formula & system & method & remark & stretched Nb-C bond length in the TS geometry (bond breaking) [Å] & magnitude of the TS imaginary frequency with the slab atoms held fixed [1/cm] & net Bader charge on the adsorbate in the activated complex [e] & ZPE correction to the forward barrier [eV] \\
\hline
dissociation of adsorbed Nb(CH3)3Cl2 into adsorbed Nb(CH3)2Cl2 and CH3 on Si-terminated NbSi2(10-12) with 5.2 preadsorbed I atoms per nm² & simulation cell of 1.53 nm² in the surface plane & rev-vdW-DF2 & the layer rearranges into a higher form than its reference, and a lower one may exist & 2.62 & 47 & -1.35 & 0.06 \\